DFT results

Calculations on Ta2MnPd9 in I4/mmm (ordered I4/mmm structure with 56% unlike-atom pairs) with PET-OMat-S (machine-learned potential) yield a V/N of 15.5 A^3/atom.
Calculations on carbon diselenide in Pa-3 (6 GPa) with vdW-DF2 yield a V/N of 23.9 A^3/atom.
With MS2, we obtain for Li5PS in P4/mmm a V/N of 14.0 A^3/atom.
Calculations on trirutile-type MgBi2O6 (-1% biaxial strain parallel to (001)) with GGA-PBEsol yield a V/N of 12.7 A^3/atom.